Sr₄Fe₃RuO₁₂ in P4/mmm by r2SCAN+U => unscreened plasma frequency 0.75 eV, r.m.s. Fermi speed 2.11 ×10⁵ m/s, ρ0λ product 203 ×10⁻¹⁶ Ω m², min. plasma freq. 0.71 eV, largest principal value of ωp 0.82 eV, ρλ product along the best axis 192 ×10⁻¹⁶ Ω m²
Ru₄Ga₃B₂ in P4/mmm by r²SCAN => unscreened plasma frequency 3.36 eV, r.m.s. Fermi speed 4.39 ×10⁵ m/s, ρ0λ product 21.1 ×10⁻¹⁶ Ω m², min. plasma freq. 2.73 eV, largest principal value of ωp 4.34 eV, ρλ product along the best axis 12.6 ×10⁻¹⁶ Ω m²
MgRh₅Al₄ in P4/mmm by r²SCAN => unscreened plasma frequency 4.43 eV, r.m.s. Fermi speed 8.48 ×10⁵ m/s, ρ0λ product 23.6 ×10⁻¹⁶ Ω m², min. plasma freq. 4.03 eV, largest principal value of ωp 4.61 eV, ρλ product along the best axis 21.9 ×10⁻¹⁶ Ω m²
La₄Pt₂Au in I4₁/amd by r²SCAN => unscreened plasma frequency 1.98 eV, r.m.s. Fermi speed 1.94 ×10⁵ m/s, ρ0λ product 27.2 ×10⁻¹⁶ Ω m², min. plasma freq. 1.65 eV, largest principal value of ωp 2.13 eV, ρλ product along the best axis 24.1 ×10⁻¹⁶ Ω m²
Y₂Mo₂Si₂C in C2/m by r²SCAN => unscreened plasma frequency 2.35 eV, r.m.s. Fermi speed 3.89 ×10⁵ m/s, ρ0λ product 39.0 ×10⁻¹⁶ Ω m², min. plasma freq. 1.99 eV, largest principal value of ωp 2.55 eV, ρλ product along the best axis 32.8 ×10⁻¹⁶ Ω m²
Pd₇GeAs₂ in I4/mmm by r²SCAN => unscreened plasma frequency 3.84 eV, r.m.s. Fermi speed 5.34 ×10⁵ m/s, ρ0λ product 19.6 ×10⁻¹⁶ Ω m², min. plasma freq. 3.73 eV, largest principal value of ωp 3.89 eV, ρλ product along the best axis 18.8 ×10⁻¹⁶ Ω m²
Pt₂GaSi in Pmmn by r²SCAN => unscreened plasma frequency 7.16 eV, r.m.s. Fermi speed 9.85 ×10⁵ m/s, ρ0λ product 9.80 ×10⁻¹⁶ Ω m², min. plasma freq. 5.75 eV, largest principal value of ωp 8.13 eV, ρλ product along the best axis 7.49 ×10⁻¹⁶ Ω m²
CaAgSn₂Te₄ in P2/m by r2SCAN+rVV10 => unscreened plasma frequency 2.56 eV, r.m.s. Fermi speed 5.74 ×10⁵ m/s, ρ0λ product 46.3 ×10⁻¹⁶ Ω m², min. plasma freq. 2.24 eV, largest principal value of ωp 2.81 eV, ρλ product along the best axis 41.2 ×10⁻¹⁶ Ω m²
SrRh₁₂Si₆ in R-3m by r²SCAN => unscreened plasma frequency 3.10 eV, r.m.s. Fermi speed 3.38 ×10⁵ m/s, ρ0λ product 18.6 ×10⁻¹⁶ Ω m², min. plasma freq. 3.09 eV, largest principal value of ωp 3.13 eV, ρλ product along the best axis 18.4 ×10⁻¹⁶ Ω m²
LaCu₂AsN in Cmcm by r²SCAN => unscreened plasma frequency 3.49 eV, r.m.s. Fermi speed 4.84 ×10⁵ m/s, ρ0λ product 20.9 ×10⁻¹⁶ Ω m², min. plasma freq. 3.11 eV, largest principal value of ωp 4.07 eV, ρλ product along the best axis 15.1 ×10⁻¹⁶ Ω m²
perovskite-type LaRh₃B by r²SCAN => unscreened plasma frequency 3.84 eV, r.m.s. Fermi speed 3.85 ×10⁵ m/s, ρ0λ product 15.8 ×10⁻¹⁶ Ω m², spin polarization of the current -24 %
ZrTiV₄ in I-4m2 by r²SCAN => unscreened plasma frequency 2.67 eV, r.m.s. Fermi speed 1.62 ×10⁵ m/s, ρ0λ product 12.1 ×10⁻¹⁶ Ω m², min. plasma freq. 2.57 eV, largest principal value of ωp 2.71 eV, ρλ product along the best axis 11.6 ×10⁻¹⁶ Ω m²
ScNi₂Ge₂ in P4/nmm by r²SCAN => unscreened plasma frequency 4.83 eV, r.m.s. Fermi speed 4.82 ×10⁵ m/s, ρ0λ product 10.7 ×10⁻¹⁶ Ω m², min. plasma freq. 4.51 eV, largest principal value of ωp 4.98 eV, ρλ product along the best axis 9.83 ×10⁻¹⁶ Ω m²
TiCu₉In₂ in R-3m by r²SCAN => unscreened plasma frequency 3.44 eV, r.m.s. Fermi speed 3.77 ×10⁵ m/s, ρ0λ product 17.7 ×10⁻¹⁶ Ω m², min. plasma freq. 3.24 eV, largest principal value of ωp 3.53 eV, ρλ product along the best axis 17.1 ×10⁻¹⁶ Ω m²
AgCu₃Se₃ in R-3 by r²SCAN => unscreened plasma frequency 3.12 eV, r.m.s. Fermi speed 3.37 ×10⁵ m/s, ρ0λ product 18.7 ×10⁻¹⁶ Ω m², min. plasma freq. 2.34 eV, largest principal value of ωp 3.45 eV, ρλ product along the best axis 16.2 ×10⁻¹⁶ Ω m²
Sc₂CrInC in P4/mmm by r²SCAN => unscreened plasma frequency 3.23 eV, r.m.s. Fermi speed 4.14 ×10⁵ m/s, ρ0λ product 20.6 ×10⁻¹⁶ Ω m², min. plasma freq. 2.94 eV, largest principal value of ωp 3.36 eV, ρλ product along the best axis 19.7 ×10⁻¹⁶ Ω m²
Ca₂Cu₂Si in C2/c by r²SCAN => unscreened plasma frequency 1.94 eV, r.m.s. Fermi speed 3.48 ×10⁵ m/s, ρ0λ product 49.7 ×10⁻¹⁶ Ω m², min. plasma freq. 1.43 eV, largest principal value of ωp 2.29 eV, ρλ product along the best axis 40.4 ×10⁻¹⁶ Ω m²
V₃W₃Mo in P-1 by r²SCAN => unscreened plasma frequency 5.09 eV, r.m.s. Fermi speed 4.86 ×10⁵ m/s, ρ0λ product 10.3 ×10⁻¹⁶ Ω m², min. plasma freq. 4.63 eV, largest principal value of ωp 5.68 eV, ρλ product along the best axis 8.61 ×10⁻¹⁶ Ω m²
Sc₃ZrSn₂ in P-4m2 by r²SCAN => unscreened plasma frequency 1.35 eV, r.m.s. Fermi speed 2.46 ×10⁵ m/s, ρ0λ product 69.4 ×10⁻¹⁶ Ω m², min. plasma freq. 1.28 eV, largest principal value of ωp 1.39 eV, ρλ product along the best axis 65.4 ×10⁻¹⁶ Ω m²
Ba₄ZnBi₄ in P4₂/nmc by r2SCAN+rVV10 => unscreened plasma frequency 2.11 eV, r.m.s. Fermi speed 3.05 ×10⁵ m/s, ρ0λ product 35.7 ×10⁻¹⁶ Ω m², min. plasma freq. 2.08 eV, largest principal value of ωp 2.17 eV, ρλ product along the best axis 34.0 ×10⁻¹⁶ Ω m²
SrCdGe in Pnma by r²SCAN => unscreened plasma frequency 1.06 eV, r.m.s. Fermi speed 3.41 ×10⁵ m/s, ρ0λ product 167 ×10⁻¹⁶ Ω m², min. plasma freq. 0.82 eV, largest principal value of ωp 1.24 eV, ρλ product along the best axis 130 ×10⁻¹⁶ Ω m²
La₉Sn₃N₂ in P-3m1 by r²SCAN => unscreened plasma frequency 2.57 eV, r.m.s. Fermi speed 3.02 ×10⁵ m/s, ρ0λ product 24.3 ×10⁻¹⁶ Ω m², min. plasma freq. 2.32 eV, largest principal value of ωp 2.70 eV, ρλ product along the best axis 22.1 ×10⁻¹⁶ Ω m²
V₆Ni₁₆Si₇ G-phase by r²SCAN => unscreened plasma frequency 1.84 eV, r.m.s. Fermi speed 1.52 ×10⁵ m/s, ρ0λ product 24.1 ×10⁻¹⁶ Ω m², spin polarization of the current 6 %
Sc₆MgFe₂ in Immm by r²SCAN => unscreened plasma frequency 1.76 eV, r.m.s. Fermi speed 1.50 ×10⁵ m/s, ρ0λ product 26.9 ×10⁻¹⁶ Ω m², min. plasma freq. 1.42 eV, largest principal value of ωp 2.04 eV, ρλ product along the best axis 20.5 ×10⁻¹⁶ Ω m²
PtTi₄S₈ in C2/m by r²SCAN => unscreened plasma frequency 1.93 eV, r.m.s. Fermi speed 3.39 ×10⁵ m/s, ρ0λ product 48.1 ×10⁻¹⁶ Ω m², min. plasma freq. 1.54 eV, largest principal value of ωp 2.44 eV, ρλ product along the best axis 33.1 ×10⁻¹⁶ Ω m²
TiNiIrZn in I-4m2 by r²SCAN => unscreened plasma frequency 4.64 eV, r.m.s. Fermi speed 5.70 ×10⁵ m/s, ρ0λ product 13.3 ×10⁻¹⁶ Ω m², min. plasma freq. 2.20 eV, largest principal value of ωp 7.41 eV, ρλ product along the best axis 5.35 ×10⁻¹⁶ Ω m²
Zr3SiC2 in P63/mmc by r²SCAN => unscreened plasma frequency 4.62 eV, r.m.s. Fermi speed 6.77 ×10⁵ m/s, ρ0λ product 16.4 ×10⁻¹⁶ Ω m², min. plasma freq. 4.43 eV, largest principal value of ωp 4.72 eV, ρλ product along the best axis 15.9 ×10⁻¹⁶ Ω m²
MgV8O20 in Pm by r2SCAN+U+rVV10 => unscreened plasma frequency 0.56 eV, r.m.s. Fermi speed 1.05 ×10⁵ m/s, ρ0λ product 179 ×10⁻¹⁶ Ω m², min. plasma freq. 0.01 eV, largest principal value of ωp 0.97 eV, ρλ product along the best axis 60.7 ×10⁻¹⁶ Ω m²
Pd₂Se₃ in Pbcn by r²SCAN => unscreened plasma frequency 3.25 eV, r.m.s. Fermi speed 3.97 ×10⁵ m/s, ρ0λ product 19.8 ×10⁻¹⁶ Ω m², min. plasma freq. 3.03 eV, largest principal value of ωp 3.45 eV, ρλ product along the best axis 17.3 ×10⁻¹⁶ Ω m²
YNiSiN in P4/nmm by r²SCAN => unscreened plasma frequency 3.62 eV, r.m.s. Fermi speed 4.05 ×10⁵ m/s, ρ0λ product 16.6 ×10⁻¹⁶ Ω m², min. plasma freq. 2.94 eV, largest principal value of ωp 3.92 eV, ρλ product along the best axis 14.3 ×10⁻¹⁶ Ω m²
Y₂Ni₂B₂CN in P4mm by r²SCAN => unscreened plasma frequency 4.01 eV, r.m.s. Fermi speed 4.26 ×10⁵ m/s, ρ0λ product 14.2 ×10⁻¹⁶ Ω m², min. plasma freq. 3.85 eV, largest principal value of ωp 4.30 eV, ρλ product along the best axis 12.0 ×10⁻¹⁶ Ω m²
Sc₃PdGe₃ in C2/m by r²SCAN => unscreened plasma frequency 2.60 eV, r.m.s. Fermi speed 3.44 ×10⁵ m/s, ρ0λ product 26.6 ×10⁻¹⁶ Ω m², min. plasma freq. 2.20 eV, largest principal value of ωp 3.20 eV, ρλ product along the best axis 18.3 ×10⁻¹⁶ Ω m²